Relaxed structures from a DFT study of the gas-phase abstraction Al(C2H5)3 + NH2 → Al(CH3CH)(C2H5)2 + NH3

They can include metastable forms and fragments. Learned potentials proposed many of the starting structures.

The reactants' complex (1 Al, 6 C, 17 H and 1 N atoms, doublet), relaxed in ωB97X-D3(BJ):
25
pbc="F F F"
Al -0.638 0.331 0.418
C 1.652 -0.513 -0.065
H 1.611 -1.197 0.791
H 1.365 -0.938 -1.034
C 2.572 0.658 -0.016
H 3.619 0.327 -0.162
H 2.522 1.165 0.96
H 2.348 1.388 -0.809
C -0.668 1.687 -1.009
H 0.036 2.508 -0.779
H -1.672 2.153 -0.96
C -0.427 1.158 -2.43
H -1.11 0.327 -2.674
H -0.569 1.93 -3.206
H 0.599 0.77 -2.553
C -1.487 -1.433 0.211
H -2.567 -1.26 0.037
H -1.127 -1.92 -0.714
C -1.305 -2.375 1.41
H -1.81 -3.348 1.275
H -0.24 -2.593 1.602
H -1.708 -1.931 2.336
N -0.381 0.908 2.095
H -0.506 0.351 2.926
H -0.11 1.845 2.35
